Calculated properties

- V3Ir on ZnO(0001): r²SCAN with HSE06 band edges (remark: this method failed its lab check) n-type Schottky barrier height -0.33 eV, p-type Schottky barrier height 2.83 eV
- largely disordered Zr3Au on an amorphous ZrO2 substrate, with 4.5 O/nm² at the interface: r²SCAN (remark: a learned potential made the glass) metal work function after separation from the dielectric 3.826 eV
- Zn2SnO4 (011) [spinel (111)] on an InVO4 (011) substrate: r²SCAN+rVV10 with HSE06 band edges VBO (Zn2SnO4 relative to InVO4) 1.41 eV, CBO (Zn2SnO4 relative to InVO4) -0.42 eV
- Pb2O3 (100) covered by KNbO3 (010): r²SCAN+rVV10 work of interfacial separation 0.64 J m⁻², shortest nearest-neighbour distance across the interface 2.66 angstrom, interface dipole Δ -0.07 eV
- Ti5Si3–AlGaAs2 (001) interface: r²SCAN with HSE06 band edges (remark: this method failed a lab check: a barrier's change between two contacts on one III–V crystal; this method failed a lab check: a barrier's change between two nitrides or other such compounds on Si or Ge) n-type Schottky barrier height 0.72 eV, p-type Schottky barrier height 1.02 eV
- 4H-SiC with an amorphous B0.7Hf0.3O1.65 overlayer: dielectric-dependent PBE0 (remark: a learned potential made the glass) calculated band-gap energy of the gate insulator 8.391 eV
- BiGaO3 (001) covered by MoC (11-20): r²SCAN+rVV10 shortest nearest-neighbour distance across the interface 2.01 angstrom, interface dipole Δ -0.64 eV
- Fe (110) covered by zinc-blende BN (110): r²SCAN+rVV10 (remark: this method missed its lab check) normal component of the film's electronic dielectric tensor 4.48
- CdSnP2 (110) covered by CuAlTe2 (110), coincidence cell 3: r²SCAN+rVV10 work of separation (WoS) 0.69 J m⁻², smallest atom-to-atom distance between the two slabs 2.27 angstrom, interface dipole Δ -0.13 eV
- crystalline HfZrN2 on an amorphous ZrO2 substrate, with 7 O/nm² at the interface: r²SCAN with HSE06 band edges (remark: a learned potential made the glass; doubtful) p-type Schottky barrier height 3.749 eV
- SiC (110) [F-43m] covered by Ag2O3 (010): r²SCAN+rVV10 work of interfacial separation 5.49 J m⁻², shortest nearest-neighbour distance across the interface 1.25 angstrom, interface dipole Δ 0.98 eV
- crystalline Ti3HfN4 on amorphous HfO2 with 2 O/nm² between them: r²SCAN (remark: a learned potential made the glass; this method failed its lab check) EWF 4.168 eV
- crystalline HfN on an amorphous HfO2 substrate, with 7 O/nm² at the interface: r²SCAN (remark: a learned potential made the glass; this method failed its lab check) EWF 4.080 eV
- B (01-12) covered by Pd3B (110): r²SCAN+rVV10 shortest nearest-neighbour distance across the interface 1.74 angstrom, interface dipole Δ -0.13 eV
- I41/amd TiO2(112) on Pnma Sr2Sn(001): r²SCAN+rVV10 work of interfacial separation 1.21 J m⁻², shortest nearest-neighbour distance across the interface 2.38 angstrom, interface dipole Δ 2.39 eV
- MgGeP2 (110) on an AgAlSe2 (110) substrate, coincidence cell 2: HSE06 (remark: this method missed its lab check) VBO (MgGeP2 relative to AgAlSe2) 0.35 eV, CBO (MgGeP2 relative to AgAlSe2) 0.12 eV
- tetragonal BaTiO3 (100) covered by InP (110): r²SCAN+rVV10 work of interfacial separation 0.75 J m⁻², shortest nearest-neighbour distance across the interface 2.25 angstrom, interface dipole Δ 0.12 eV
- F-43m CdS(111)A on I222 Ag2BaSnS4(100): r²SCAN+rVV10 with HSE06 band edges VBO (CdS relative to Ag2BaSnS4) -1.42 eV, CBO (CdS relative to Ag2BaSnS4) -0.63 eV
- I-42d ZnSnP2(100) on I4/mmm Sr2TiO4(001): r²SCAN+rVV10 with HSE06 band edges VBO (ZnSnP2 relative to Sr2TiO4) 2.55 eV, CBO (ZnSnP2 relative to Sr2TiO4) 0.73 eV
- InAs with an amorphous HfO2 overlayer: r²SCAN with hybrid band edges (remark: a learned potential made the glass; this method failed its lab check) electron barrier height 3.348 eV, hole barrier height 2.649 eV
- interface between Co (0001) and BeO (10−10): r²SCAN+rVV10 with HSE06 band edges n-type Schottky barrier height 5.25 eV
- SrMg2N2 (0001) on a CuAlS2 (101) substrate: r²SCAN+rVV10 with HSE06 band edges VBO (SrMg2N2 relative to CuAlS2) -0.11 eV, CBO (SrMg2N2 relative to CuAlS2) -0.30 eV
- crystalline Zr3WC4 on amorphous Al2O3: r²SCAN with HSE06 band edges (remark: a learned potential made the glass; doubtful) p-type Schottky barrier height 4.47 eV
- film of PtIn2 (110) on BeSe (110): r²SCAN+rVV10 with HSE06 band edges (remark: this method failed a lab check: a barrier's change between two metals on one substrate) n-type Schottky barrier height 1.33 eV, p-type Schottky barrier height 2.01 eV
- Mo3Ga (111) covered by PtGe (011): r²SCAN+rVV10 work of interfacial separation 3.75 J m⁻², shortest nearest-neighbour distance across the interface 2.49 angstrom, Φ(PtGe) − Φ(Mo3Ga) 0.83 eV
- largely disordered NiTa on an amorphous Al2O3 substrate, with 7 O/nm² at the interface: r²SCAN (remark: a learned potential made the glass; this method failed its lab check) EWF 4.274 eV
- AlAs (110) covered by K2SO4 (100): r²SCAN+rVV10 work of interfacial separation 0.51 J m⁻², shortest nearest-neighbour distance across the interface 1.83 angstrom, interface dipole Δ -2.27 eV
- RhIn–β-Ga2O3 (001) interface: r²SCAN interfacial energy 1.25 J m⁻²
- FeCo (110) covered by SiO2 (100) [P41212]: r²SCAN+rVV10 (remark: this method missed its lab check) bulk static εr of the film material along the surface normal 4.10, electronic contribution to the film material's bulk dielectric constant along the normal 2.25
- MgS1−xTex (x = 0.5625)/CdxMg1−xSe (x = 0.8125) heterojunction grown on ZnTe(001): HSE06+SOC CBO (Cd0.8125Mg0.1875Se relative to MgS0.4375Te0.5625) -1.312 eV, VBO (MgS0.4375Te0.5625 relative to Cd0.8125Mg0.1875Se) 0.172 eV, calculated band gap of MgS0.4375Te0.5625 2.880 eV, calculated band gap of Cd0.8125Mg0.1875Se 1.740 eV
- InAs with an amorphous B2O3 overlayer: r²SCAN with hybrid band edges (remark: a learned potential made the glass; this method failed its lab check) electron barrier height 5.715 eV, hole barrier height 4.433 eV
- film of Cu3Ge (100) on AlInN2 (110) [wurtzite (10-10)]: r²SCAN+rVV10 with HSE06 band edges (remark: this method failed a lab check: a barrier's change between two metals on one substrate) n-type Schottky barrier height 0.63 eV, p-type Schottky barrier height 1.89 eV